DFT results

[DFT-PBEsol] Al3Zr2 in Fdd2, no. 43, W-for-Zr substitution, 1 out of 12: substitution energy E_sub = 1.36 eV
[DFT-PBEsol] A15 IrNb3, Na-for-Nb substitution, 1 out of 24 (remark: doubtful): substitution energy E_sub = 3.23 eV
[DFT-r2SCAN] ordered In0.8Al0.2P0.2As0.8 in I-4m2, no. 119, Si-for-As substitution (next to 2 Al and 2 In), 1 out of 12: substitution energy E_sub = 2.08 eV
[PET-OMAD-S+D3(BJ) (machine-learned potential)] In2Al2As3Sb in P3m1, S substituting for Sb, 1 in 4: substitution energy E_sub = -1.29 eV
[DFT-HSE06] Ti5Si3 in P63/mcm, Pb substituting for Ti (8-fold site), 1 in 30: substitution energy E_sub = 4.66 eV
[DFT-PBEsol] In2NbHf5 in C2/m, no. 12, Sn-for-In substitution, 1 out of 8 (remark: doubtful: it relaxed to a cell whose proportions differ from the given one's by over 8%): substitution energy E_sub = -0.23 eV
[DFT-r2SCAN] Ba2PtZn2 in C2/m, Au substituting for Pt, 1 in 6: substitution energy E_sub = 0.51 eV
[r2SCAN+SOC] CsCl-type AlPd, Na-for-Pd substitution, 1 out of 16: substitution energy E_sub = 2.79 eV
[SevenNet-0 (machine-learned potential)] strontium orthogermanate in P21/c, no. 14, Ru-for-Ge substitution, 1 out of 4: substitution energy E_sub = 4.20 eV
[DFT-HSE06] molybdenum diphosphide in Cmc21, no. 36, Ru-for-Mo substitution, 1 out of 12: substitution energy E_sub = 0.61 eV
[DFT-r2SCAN] hcp Fe in P63/mmc, Ga substituting for Fe, 1 in 36: substitution energy E_sub = -17.71 eV
[DFT-r2SCAN] In2GaAl2As5 in I-4m2, Zn substituting for Al, 1 in 6: substitution energy E_sub = 1.28 eV